Relaxed structures from a DFT study of O on Sb's site at the Al core of the 30° Shockley partial in AlSb (F-43m)

They can include metastable forms and reference structures, such as a clean host or a free molecule. Learned potentials proposed many of the starting structures, and made any amorphous part.

The defect in the dipole's cell (Al288OSb287, charge +1), relaxed in r2SCAN:
576
Lattice="23.3494 -21.4254 1.0394 22.1577 21.4254 -0.9375 0 0 17.4789" pbc="T T T"
Sb 13.608 10.275 -0.422
Al 31.301 11.122 -0.326
Al 16.134 11.203 -0.312
Sb 16.14 13.915 -0.327
Sb 18.727 6.696 -0.225
Sb 26.314 6.666 -0.18
Al 28.83 7.547 -0.235
Al 21.26 7.567 -0.184
Sb 21.228 10.242 -0.202
Sb 28.794 10.219 -0.239
Al 23.754 11.123 -0.191
Sb 23.753 13.8 -0.154
Al 18.705 14.719 -0.185
Al 26.273 14.685 -0.181
Al 26.391 3.994 -0.12
Sb 18.77 17.398 -0.094
Sb 26.295 17.362 -0.099
Al 21.317 18.288 -0.054
Al 24.012 0.434 0.033
Al 16.572 0.459 0.046
Sb 14.116 -0.489 0.138
Al 29.284 -3.115 0.238
Al 14.142 -3.172 0.303
Sb 34.46 -3.909 0.397
Al 11.686 -6.874 0.506
Al 34.441 -6.611 0.509
Sb 11.712 -4.243 0.512
Sb 9.139 -7.646 0.645
Al 6.643 -3.156 0.774
Al 37.02 -3.052 0.839
Sb 6.688 -0.462 0.931
Al 4.239 0.485 1.043
Sb 44.878 -0.456 1.161
Al 42.39 0.479 1.249
Sb 4.606 3.14 1.326
Sb 37.105 -0.392 1.378
Al 7.176 4.009 1.398
Sb 7.237 6.689 1.495
Al 37.557 4.17 1.724
Sb 37.618 6.811 1.703
Al 9.789 7.548 1.697
Al 12.34 11.174 1.747
Sb 12.439 3.077 1.824
Sb 35.071 3.292 1.833
Al 32.605 7.579 1.793
Sb 32.578 10.246 1.828
Al 14.967 4.013 1.946
Sb 14.908 6.694 1.855
Sb 30.106 6.662 1.935
Al 17.439 7.598 1.935
Sb 17.412 10.286 1.89
Sb 10.429 -0.672 2.003
Al 30.18 3.986 1.994
Sb 22.527 6.674 2.01
Al 25.05 7.555 2.004
Sb 25.013 10.23 1.992
Al 19.956 11.14 1.973
Al 27.533 11.11 1.953
Sb 19.965 13.819 2.003
Sb 27.521 13.782 1.987
Al 22.498 14.7 2.036
Sb 32.756 -0.453 2.12
Sb 20.076 3.122 2.062
Sb 27.67 3.102 2.061
Al 22.601 4.001 2.076
Sb 22.548 17.378 2.127
Al 25.077 18.278 2.112
Sb 25.329 -0.455 2.206
Al 27.849 0.432 2.157
Al 20.243 0.452 2.24
Sb 17.735 -0.447 2.29
Al 12.817 0.448 2.254
Sb 20.417 -18.276 2.432
Al 22.941 -17.379 2.377
Al 22.997 -6.68 2.448
Sb 22.934 -4.007 2.372
Al 17.879 -3.121 2.404
Al 25.457 -3.125 2.371
Sb 23.001 -14.705 2.456
Al 17.984 -13.777 2.535
Al 25.529 -13.818 2.46
Sb 17.984 -11.114 2.549
Sb 25.552 -11.141 2.486
Al 28.084 -10.258 2.528
Al 20.503 -10.235 2.494
Sb 20.476 -7.565 2.47
Sb 28.076 -7.58 2.495
Sb 15.378 -4.033 2.502
Sb 30.57 -4.008 2.467
Al 33.095 -3.078 2.521
Al 15.422 -6.709 2.556
Al 30.607 -6.686 2.571
Al 10.399 -3.289 2.624
Sb 33.164 -11.179 2.681
Al 12.937 -10.295 2.686
Sb 12.923 -7.632 2.717
Sb 35.712 -7.553 2.721
Al 35.015 0.782 2.683
Al 7.876 -6.766 2.844
Al 38.256 -6.683 2.937
Sb 7.884 -4.1 2.908
Sb 38.316 -4 3.006
Al 8.147 0.451 3.009
Al 40.879 -3.134 3.149
Sb 3.068 -0.464 3.236
Al 0.58 0.464 3.302
Sb 41.133 -0.462 3.399
Al 38.646 0.438 3.512
Sb 8.494 3.077 3.568
Sb 38.807 3.127 3.801
Al 11.074 3.909 3.943
Sb 11.071 6.614 3.912
Al 36.359 7.642 3.909
Al 33.859 4.194 4.032
Sb 33.829 6.828 4.016
Al 13.606 7.554 4.019
Sb 13.608 10.249 3.955
Al 31.319 11.117 4.037
Sb 18.716 6.698 4.141
Al 28.842 7.558 4.126
Sb 28.803 10.23 4.125
Al 16.146 11.142 4.081
Sb 16.168 13.825 4.094
Sb 16.256 3.119 4.173
Sb 31.427 3.104 4.184
Al 18.79 4.017 4.226
Al 26.396 3.993 4.241
Sb 26.326 6.668 4.184
Al 21.253 7.567 4.185
Sb 21.224 10.244 4.162
Al 23.754 11.126 4.179
Sb 23.758 13.806 4.213
Al 18.708 14.698 4.197
Al 26.284 14.693 4.188
Al 31.518 0.411 4.328
Sb 23.883 3.11 4.268
Sb 18.766 17.376 4.294
Sb 26.334 17.374 4.269
Al 21.303 18.279 4.329
Sb 29.023 -0.463 4.405
Sb 21.548 -0.446 4.411
Al 24.058 0.44 4.386
Al 16.411 0.453 4.443
Al 21.665 -3.118 4.549
Sb 24.169 -18.288 4.557
Al 19.152 -17.378 4.63
Al 26.707 -17.387 4.563
Sb 26.783 -14.711 4.649
Al 21.741 -13.814 4.649
Sb 24.26 -7.577 4.642
Sb 19.154 -4.012 4.586
Sb 26.73 -4.023 4.581
Al 29.254 -3.125 4.616
Sb 13.88 -0.469 4.563
Sb 19.22 -14.704 4.697
Al 29.322 -13.826 4.711
Sb 21.755 -11.139 4.675
Sb 29.358 -11.143 4.727
Al 24.28 -10.252 4.667
Al 16.724 -10.245 4.748
Sb 16.701 -7.578 4.729
Al 19.213 -6.684 4.658
Al 26.788 -6.696 4.665
Al 14.099 -3.141 4.677
Al 31.898 -10.255 4.841
Sb 31.913 -7.56 4.778
Sb 34.476 -3.913 4.762
Sb 14.214 -11.136 4.854
Al 11.629 -6.706 4.887
Al 34.445 -6.619 4.871
Sb 11.592 -4.007 4.897
Sb 9.135 -7.636 5.012
Al 6.705 -3.165 5.141
Al 37.054 -3.103 5.202
Sb 6.95 -0.478 5.251
Al 35.099 0.73 5.282
Al 4.415 0.449 5.393
Sb 44.816 -0.465 5.56
Al 42.331 0.458 5.64
Sb 37.417 -0.478 5.691
Sb 4.629 3.121 5.695
Al 7.19 3.996 5.752
Sb 7.244 6.679 5.855
Al 37.602 4.094 6.009
Sb 37.633 6.75 6.056
Al 9.791 7.543 6.061
Al 12.337 11.168 6.115
Sb 12.398 3.047 6.218
Sb 35.114 3.245 6.157
Sb 14.897 6.669 6.234
Al 32.58 7.628 6.23
Sb 32.569 10.283 6.23
Al 14.945 3.984 6.327
Al 30.144 4.009 6.346
Sb 30.09 6.682 6.315
Al 17.434 7.573 6.319
Sb 17.417 10.256 6.287
Al 19.958 11.127 6.347
Al 27.535 11.1 6.323
Sb 20.085 3.126 6.428
Sb 27.645 3.106 6.439
Al 22.611 4.001 6.445
Sb 22.531 6.675 6.376
Al 25.056 7.551 6.37
Sb 25.013 10.225 6.359
Sb 19.974 13.805 6.379
Sb 27.515 13.772 6.361
Al 22.504 14.698 6.408
Sb 32.948 -0.401 6.476
Sb 22.56 17.377 6.495
Al 25.085 18.284 6.472
Sb 17.768 -0.45 6.593
Sb 25.278 -0.462 6.609
Al 27.777 0.435 6.581
Al 20.27 0.455 6.573
Sb 22.925 -4.014 6.749
Al 25.446 -3.131 6.748
Sb 20.384 -18.293 6.795
Al 22.909 -17.388 6.751
Sb 22.988 -14.713 6.827
Al 25.516 -13.816 6.832
Sb 20.471 -7.572 6.848
Al 22.991 -6.687 6.823
Sb 15.382 -4.036 6.845
Sb 30.58 -3.995 6.828
Al 17.882 -3.123 6.76
Al 12.663 0.427 6.806
Al 17.983 -13.798 6.899
Sb 17.982 -11.13 6.924
Sb 25.547 -11.14 6.856
Al 28.08 -10.255 6.901
Al 20.499 -10.244 6.867
Sb 28.078 -7.576 6.864
Al 15.428 -6.71 6.916
Al 30.611 -6.678 6.935
Al 33.108 -3.053 6.868
Sb 33.162 -11.186 7.049
Al 12.938 -10.295 7.043
Sb 12.927 -7.634 7.022
Sb 35.703 -7.561 7.091
Al 7.873 -6.787 7.226
Al 10.372 -3.288 7.199
Al 38.252 -6.714 7.319
Sb 7.863 -4.122 7.314
Sb 38.306 -4.039 7.389
Al 40.86 -3.151 7.53
Sb 3.077 -0.454 7.551
Al 7.995 0.48 7.562
Al 0.566 0.453 7.654
Sb 10.365 -0.668 7.812
Sb 41.073 -0.48 7.81
Al 38.602 0.477 7.902
Sb 8.461 3.109 7.959
Sb 38.787 3.138 8.175
Al 11.055 3.927 8.326
Sb 11.064 6.627 8.286
Al 36.376 7.585 8.275
Sb 13.609 10.257 8.327
Al 33.857 4.056 8.363
Sb 33.859 6.721 8.378
Al 13.604 7.56 8.391
Al 31.302 11.116 8.435
Sb 16.278 3.118 8.541
Sb 31.385 3.135 8.54
Sb 18.727 6.696 8.519
Al 28.831 7.547 8.513
Sb 21.227 10.242 8.537
Sb 28.793 10.218 8.504
Al 23.755 11.121 8.548
Al 16.145 11.154 8.465
Sb 16.166 13.844 8.489
Al 31.605 0.479 8.619
Sb 23.877 3.106 8.647
Al 18.802 4.021 8.595
Al 26.393 3.992 8.627
Sb 26.315 6.665 8.563
Al 21.261 7.567 8.555
Sb 23.752 13.797 8.585
Al 18.716 14.695 8.568
Al 26.273 14.682 8.558
Sb 26.295 17.358 8.642
Sb 29.105 -0.455 8.747
Sb 18.79 17.37 8.655
Al 21.322 18.284 8.7
Sb 21.5 -0.447 8.799
Al 24.017 0.435 8.784
Al 16.574 0.46 8.785
Sb 24.153 -18.298 8.924
Al 26.698 -17.396 8.924
Sb 26.738 -4.017 8.949
Al 21.648 -3.12 8.922
Sb 14.117 -0.488 8.877
Al 19.142 -17.4 9.004
Sb 26.776 -14.72 9.011
Al 21.732 -13.823 9.021
Sb 21.755 -11.147 9.046
Al 24.278 -10.255 9.04
Sb 24.265 -7.579 9.013
Al 19.196 -6.689 9.031
Al 26.793 -6.693 9.035
Sb 19.134 -4.014 8.959
Al 14.141 -3.171 9.044
Al 29.265 -3.122 8.978
Sb 19.215 -14.723 9.069
Al 29.32 -13.842 9.075
Sb 29.353 -11.157 9.095
Al 16.709 -10.26 9.118
Sb 16.682 -7.587 9.103
Sb 31.898 -7.573 9.147
Sb 34.431 -3.932 9.126
Sb 14.199 -11.164 9.225
Al 31.891 -10.266 9.208
Al 34.424 -6.629 9.236
Al 11.684 -6.873 9.254
Sb 11.712 -4.242 9.255
Sb 9.139 -7.65 9.393
Al 6.643 -3.16 9.513
Al 36.996 -3.126 9.543
Sb 6.686 -0.465 9.675
Al 4.236 0.481 9.792
Sb 37.195 -0.483 9.955
Sb 44.795 -0.457 9.951
Al 42.258 0.425 10.05
Sb 4.606 3.137 10.069
Al 7.176 4.01 10.138
Sb 7.237 6.69 10.236
Al 37.596 3.993 10.441
Sb 37.636 6.672 10.44
Al 9.789 7.551 10.437
Al 12.34 11.179 10.486
Sb 12.441 3.076 10.565
Sb 35.07 3.24 10.558
Sb 14.911 6.69 10.6
Al 32.61 7.567 10.593
Sb 32.581 10.237 10.597
Sb 10.432 -0.671 10.738
Al 14.969 4.011 10.688
Sb 30.103 6.668 10.693
Al 17.445 7.585 10.69
Al 25.05 7.554 10.746
Sb 25.012 10.227 10.732
Sb 17.422 10.268 10.663
Al 19.962 11.134 10.722
Al 27.532 11.108 10.696
Sb 27.52 13.78 10.727
Sb 20.077 3.12 10.803
Sb 27.667 3.1 10.818
Al 22.601 4 10.818
Al 30.172 3.995 10.763
Sb 22.527 6.674 10.75
Sb 19.974 13.812 10.758
Al 22.505 14.696 10.781
Sb 32.753 -0.44 10.864
Al 27.848 0.43 10.94
Sb 22.555 17.373 10.875
Al 25.081 18.278 10.855
Sb 25.328 -0.459 10.967
Sb 17.733 -0.448 11.031
Al 12.818 0.449 10.993
Al 20.242 0.45 10.982
Al 22.892 -17.406 11.125
Sb 22.93 -4.016 11.113
Al 17.878 -3.122 11.145
Al 25.452 -3.13 11.116
Sb 20.361 -18.327 11.176
Sb 22.978 -14.73 11.197
Al 25.51 -13.831 11.201
Sb 25.542 -11.153 11.227
Al 20.491 -10.257 11.233
Sb 20.47 -7.582 11.211
Sb 28.071 -7.585 11.235
Al 22.989 -6.69 11.189
Sb 15.377 -4.034 11.243
Sb 30.559 -4.011 11.201
Al 33.079 -3.069 11.249
Al 35.118 0.676 11.185
Al 17.969 -13.824 11.268
Sb 17.976 -11.152 11.288
Al 28.076 -10.263 11.269
Al 15.42 -6.711 11.297
Al 30.603 -6.686 11.307
Sb 33.164 -11.175 11.42
Al 12.939 -10.304 11.434
Al 10.398 -3.286 11.364
Sb 12.923 -7.639 11.461
Sb 35.709 -7.545 11.453
Al 7.875 -6.766 11.587
Sb 7.885 -4.1 11.648
Al 38.239 -6.656 11.704
Al 8.155 0.455 11.743
Sb 38.299 -3.954 11.753
Al 40.884 -3.159 11.885
Sb 3.056 -0.464 11.982
Al 0.561 0.456 12.047
Sb 40.902 -0.495 12.232
Sb 8.5 3.081 12.306
Al 38.239 0.07 12.373
Al 41.215 3.933 12.435
Sb 38.717 2.861 12.593
Al 36.377 7.581 12.626
Al 11.079 3.914 12.682
Sb 11.075 6.621 12.651
Sb 13.609 10.263 12.695
Al 33.934 4.051 12.831
Sb 33.865 6.713 12.781
Al 13.609 7.563 12.76
Al 31.314 11.122 12.787
Al 16.14 11.169 12.833
Sb 16.256 3.117 12.914
Sb 31.446 3.096 12.939
Sb 18.721 6.687 12.89
Sb 26.322 6.668 12.929
Al 21.255 7.564 12.928
Al 28.837 7.559 12.877
Sb 21.229 10.24 12.908
Sb 28.8 10.231 12.87
Al 23.756 11.124 12.92
Sb 16.159 13.867 12.85
Al 18.712 14.706 12.946
Al 26.288 14.692 12.928
Sb 23.88 3.108 13.012
Al 18.791 4.01 12.969
Al 26.393 3.994 12.991
Sb 23.765 13.803 12.955
Sb 18.762 17.383 13.047
Sb 26.339 17.373 13.009
Al 24.05 0.437 13.135
Al 31.603 0.412 13.111
Al 21.3 18.281 13.069
Sb 21.543 -0.452 13.155
Sb 29.087 -0.463 13.17
Al 16.408 0.452 13.183
Sb 24.161 -18.293 13.293
Al 26.702 -17.384 13.3
Sb 19.15 -4.02 13.325
Sb 26.732 -4.026 13.322
Al 21.661 -3.124 13.289
Sb 13.878 -0.469 13.303
Sb 19.176 -14.789 13.432
Sb 26.784 -14.707 13.385
Al 21.7 -13.858 13.386
Al 29.326 -13.815 13.449
Sb 21.736 -11.172 13.413
Al 24.263 -10.269 13.406
Sb 24.254 -7.589 13.382
Al 19.208 -6.694 13.396
Al 26.785 -6.702 13.405
Al 14.098 -3.141 13.416
Al 29.26 -3.13 13.36
Sb 29.371 -11.128 13.465
Al 16.718 -10.264 13.48
Sb 16.697 -7.593 13.465
Sb 31.941 -7.52 13.512
Sb 34.529 -3.813 13.471
Sb 14.218 -11.186 13.583
Al 31.913 -10.225 13.577
Al 11.626 -6.702 13.624
Al 34.481 -6.55 13.593
Sb 11.59 -4.003 13.636
O 37.116 -0.791 13.637
Al 35.53 0.315 13.746
Sb 9.133 -7.632 13.756
Al 37.039 -2.646 13.767
Al 6.708 -3.161 13.879
Sb 6.964 -0.476 13.984
Al 4.433 0.454 14.117
Sb 44.767 -0.458 14.299
Al 42.274 0.484 14.348
Sb 4.638 3.127 14.425
Al 7.197 4.007 14.486
Sb 7.253 6.692 14.591
Al 37.576 4.052 14.709
Sb 37.634 6.715 14.796
Al 9.8 7.563 14.797
Al 12.349 11.208 14.847
Sb 35.222 2.909 14.889
Sb 12.4 3.05 14.957
Sb 14.898 6.673 14.972
Al 32.598 7.597 14.956
Sb 17.419 10.263 15.021
Sb 32.575 10.259 14.96
Al 14.945 3.986 15.066
Al 30.158 3.999 15.094
Sb 22.53 6.673 15.118
Sb 30.097 6.673 15.054
Al 17.434 7.576 15.057
Al 25.052 7.553 15.111
Sb 25.013 10.226 15.101
Al 19.96 11.13 15.088
Al 27.532 11.104 15.065
Sb 19.977 13.808 15.122
Sb 27.516 13.775 15.102
Al 22.507 14.698 15.145
Sb 33.18 -0.425 15.179
Sb 20.083 3.12 15.17
Sb 27.654 3.101 15.181
Al 22.606 4 15.185
Sb 22.563 17.377 15.229
Al 25.089 18.286 15.208
Sb 17.762 -0.454 15.332
Sb 25.292 -0.463 15.347
Al 20.263 0.45 15.313
Al 27.797 0.429 15.322
Sb 20.376 -18.28 15.535
Al 22.91 -17.381 15.481
Sb 22.927 -4.016 15.489
Al 17.88 -3.127 15.498
Al 25.449 -3.132 15.489
Al 12.664 0.429 15.546
Sb 22.986 -14.708 15.562
Al 17.98 -13.814 15.624
Al 25.516 -13.812 15.566
Sb 25.549 -11.136 15.592
Al 20.493 -10.252 15.602
Al 28.085 -10.251 15.637
Sb 20.468 -7.578 15.584
Sb 28.086 -7.572 15.601
Al 15.426 -6.714 15.65
Al 22.989 -6.69 15.561
Sb 15.38 -4.04 15.582
Sb 30.595 -3.998 15.567
Al 33.125 -3.063 15.601
Sb 17.977 -11.143 15.657
Al 30.623 -6.676 15.673
Sb 33.175 -11.16 15.785
Al 12.937 -10.302 15.76
Sb 12.926 -7.639 15.751
Sb 35.709 -7.505 15.82
Al 10.373 -3.283 15.938
Al 7.87 -6.777 15.964
Al 38.211 -6.524 15.995
Sb 38.222 -3.757 16.015
Sb 7.863 -4.114 16.054
Al 40.829 -3.117 16.264
Sb 3.1 -0.452 16.268
Al 0.601 0.467 16.348
Al 7.999 0.485 16.299
Sb 41.027 -0.434 16.538
Sb 10.367 -0.665 16.553
Sb 8.462 3.115 16.695
Sb 38.821 3.352 16.975
Al 33.928 3.962 17.034
Sb 11.067 6.636 17.022
Al 36.359 7.61 16.986
Al 11.056 3.933 17.062
Sb 33.877 6.654 17.081
Al 13.605 7.573 17.125
Al 38.792 0.764 17.241
Al 31.708 0.452 17.309
Sb 16.276 3.118 17.28
Sb 31.429 3.109 17.264
Al 18.8 4.021 17.333
Sb 23.876 3.106 17.383
Sb 21.497 -0.449 17.534
Sb 29.169 -0.449 17.46
Sb 24.17 -18.286 17.646
Al 26.712 -17.387 17.653
Sb 26.785 -14.711 17.744
Sb 19.134 -4.013 17.696
Sb 26.754 -4.008 17.687
Al 21.648 -3.121 17.659
Al 19.214 -17.319 17.756
Sb 19.238 -14.659 17.81
Al 21.759 -13.791 17.761
Al 29.328 -13.834 17.811
Sb 21.767 -11.121 17.784
Sb 29.362 -11.148 17.832
Al 16.709 -10.258 17.849
Al 24.291 -10.24 17.777
Sb 16.682 -7.585 17.837
Sb 24.275 -7.566 17.75
Al 19.197 -6.688 17.766
Al 26.804 -6.683 17.772
Sb 14.193 -11.146 17.947
Al 31.9 -10.254 17.948
Sb 31.912 -7.559 17.889
